Simulation summary

crystal, space group, functional, modulus of rigidity (G) [GPa], Young's modulus (Y) [GPa]
HgTiSe₂, "P-3m1, trigonal", r2SCAN+rVV10, 9, 25
BaMg(TeO₃)₂, "Pnma, orthorhombic", DFT (r2SCAN), 18, 44
BiB₃O₆, "Pca2₁, orthorhombic", DFT (r2SCAN), 115, 274
Ac₂O₂(O₂), "C2/m, monoclinic", DFT (r2SCAN), 48, 125
Tc₄GeSi, "P4/mmm, tetragonal", DFT (PBEsol), 123, 322
zinc-blende AlP, -, r2SCAN+rVV10, 51, 129
MgCdZnAs₂, "I4₁/acd, tetragonal", r2SCAN+rVV10, 25, 67
Ge₂SeS, "Pmc2₁, orthorhombic", r2SCAN+D4, 21, 50